Simulation summary

HZO (HfZrO$_4$) (space group No. 7), Ta on the Hf site (Ta$_{Hf}$), polar orthorhombic phase, Hf and Zr in alternate (001) planes, charge 0, spin 1/2, about C1 symmetry, nucleus: Ta with 7 O at 2.03 to 2.27 Å, part of the defect and with the most spin
functional: PBEsol on HSE06 geometries
remark: transition-metal guests' couplings missed their lab check; much of the isotropic part may be the PAW potential's error; the PAW potential made test molecules' isotropic parts too large; the orbital term is left out, and may be large; the isotropic part lacks core polarization
isotropic ¹⁸¹Ta hyperfine coupling a: -247 MHz